Simulation summary

Calculations on W$_3$Ta$_4$ [I4/mmm] with DFT (LDA) yield a density of states within about 0.2 eV of the Fermi level of 0.837 states/eV per atom.
With DFT (r2SCAN), we obtain for Ga$_5$P$_4$Sb [Cm] a highest zone-centre vibration of the computed cell of 377.8 cm⁻¹.
Calculations on SnPd$_2$La$_2$As [P-6m2] (on the lattice of La2Pd2GeAs) with vdW-DF-cx yield a density of states within about 0.2 eV of the Fermi level of 0.479 states/eV per atom.
With DFT-PBEsol, we obtain for SnGa$_2$Te$_4$ [C2/m] (on the lattice of Ga2GeTe4) a computed band gap of 0.00 eV.
Calculations on Ga$_3$Co$_4$Ge [P4/mmm] with DFT-PBEsol yield a lattice constant a of 2.846 Å, a lattice constant c of 11.44 Å, a density of 9.278 g/cm³ and a mean distance to the nearest neighbour of 2.455 Å.
Calculations on Cd3HgZn2Te5Se [Cm] with Stillinger-Weber (force field) yield a shear modulus (Hill average) of 20.57 GPa, a Young's modulus (Hill average) of 54.02 GPa, a highest zone-centre vibration of the computed cell of 283.9 cm⁻¹, an energy of mixing from Cd3HgZn2Te6 and Cd3HgZn2Se6 in the Cm structure of 6.005 meV/atom, a Poisson's ratio (Hill average) of 0.313 and a longitudinal speed of sound in a polycrystal of 3.492 km/s.
With DFT-PBEsol, we obtain for Zr$_3$Mg [I4/mmm] (+1.5% biaxial strain in the (001) plane, other dimensions held) a lowest optical phonon at the zone centre (negative if imaginary) of 108.7 cm⁻¹.
Calculations on NiHf$_4$Si [I422] with SCAN yield a formation energy of -0.51 eV per atom.